Computed values

Compound; Space group; System; Method; N(E) within ~0.2 eV of E_F [states/eV per atom]
PtCuAl6; P4/mmm, tetragonal; pressure: 12 GPa; r2SCAN meta-GGA; 0.325
Pt7Al; Fm-3m, cubic; -; DFT (PBEsol); 1.165